| Formula | Functional | O2 dissociation barrier [eV] | O2 dissociative adsorption energy [eV] | Work function before O2 arrives [eV] |
|---|---|---|---|---|
| O2 on the oxygen-precovered (110) surface of molybdenum (3/4 monolayer O) | BEEF-vdW (VASP) | 0.00 | -6.03 | 6.41 |
| O2 on the Rh(111) surface strained by -2% with 1/2 monolayer of preadsorbed oxygen | BEEF-vdW (Quantum ESPRESSO, k points: 12) | 0.47 | -0.76 | 6.60 |